Mo(CO)6 adsorbed on (112)-oriented, Si-terminated tetragonal MoSi2 after prior adsorption of 4.8 H atoms/nm², 1.65 nm² cell / r2SCAN+rVV10//rev-vdW-DF2 (remark: the same calculation in rev-vdW-DF2 missed its lab check on clean surfaces; an adsorbed state may be short-lived; it binds differently on the clean surface) / change in adsorption energy from the clean surface (positive if weaker) 0.10 eV
HCOO(ads) on Rh(211) with an initial EtCp coverage of 1.7 per nm², 1.78 nm² cell / optB88-vdW//rev-vdW-DF2 (remark: the same calculation in rev-vdW-DF2 missed its lab check on clean surfaces; the clean surface's cell may differ in width) / change in adsorption energy from the clean surface (positive if weaker) -0.17 eV
CH3 adsorbed on the (10-15) face of ruthenium already covered with 1.8 cyclopentadienyl ligands per square nanometer, 1.69 nm² cell / r2SCAN+rVV10//rev-vdW-DF2 (remark: the same calculation in rev-vdW-DF2 missed its lab check on clean surfaces; the clean surface's cell may differ in width) / change in adsorption energy from the clean surface (positive if weaker) -0.02 eV
SiH3SiH2 on F-precovered (14.4 F/nm²) Ru/Si-terminated CsCl-type RuSi(110), 0.97 nm² cell / r2SCAN+rVV10//rev-vdW-DF2 (remark: the same calculation in rev-vdW-DF2 missed its lab check on clean surfaces; the surface itself rearranges; the layer rearranges into a lower form than its reference; an adsorbed state may be short-lived; a bond is so stretched that an adsorbate may be little more than its pieces; the search may have missed a lower arrangement of the layer; may include a further rebuilding of the surface; the layer is metastable; the clean surface was searched harder than the layer) / change in adsorption energy from the clean surface (positive if weaker) 2.33 eV
MoOCl3 adsorbed on Cl-precovered Mo(110) with 8.0 Cl atoms per nm², 1.12 nm² cell / r2SCAN+rVV10//rev-vdW-DF2 (remark: the same calculation in rev-vdW-DF2 missed its lab check on clean surfaces; the layer rearranges into a higher form than its reference, and a lower one may exist; an adsorbed state may be short-lived; it may split as it lands) / change in adsorption energy from the clean surface (positive if weaker) 4.78 eV
SiH3N(CH3)2_ad on the CoSi(100) facet terminated by both Co and Si and already bearing N(CH3)2 at a surface density of 3.4 nm⁻², 1.17 nm² cell / rev-vdW-DF2 (remark: this method missed its lab check on clean surfaces; the layer rearranges into a higher form than its reference, and a lower one may exist; it may split as it lands; an adsorbed state may be short-lived) / change in adsorption energy from the clean surface (positive if weaker) 0.89 eV
SiH2CH3 on NiSi(111), Ni/Si-terminated, precovered with EtCp at 1.9 nm⁻², 1.54 nm² cell / rev-vdW-DF2 (remark: this method missed its lab check on clean surfaces; the clean surface's cell may differ in width) / change in adsorption energy from the clean surface (positive if weaker) 0.02 eV
TaBr5/Al3Ta(110) (Al termination, CH3CH(CH2)CH3 precoverage 3.6 nm⁻²), 1.4 nm² cell / r2SCAN+rVV10//rev-vdW-DF2 (remark: the same calculation in rev-vdW-DF2 missed its lab check on clean surfaces; it binds differently on the clean surface) / change in adsorption energy from the clean surface (positive if weaker) 2.07 eV